Calculated properties

At the r²SCAN+rVV10 level, Cs5 F2 O4 Sb1 (Amm2) shows a m*_h,a of 1.2 m₀ and an effective hole mass parallel to b of 42 m₀.
According to r2SCAN meta-GGA, Y2Sc3PuS6 (C2/m) has an E_form of -2.17 eV atom⁻¹.
At the r²SCAN+U level, La1 Mn1 O3 (C2/c) shows a number of electrons in occupied 2p states per O atom of 4.9 and an occupied O 2p band center relative to the Fermi level of -4.26 eV.
According to r2SCAN meta-GGA, Sr4Ta3O10 (I4/mmm) has a nearest-neighbour bond length d(Ta–O) of 2.00 Å and a nearest-neighbour bond length d(Sr–O) of 2.42 Å.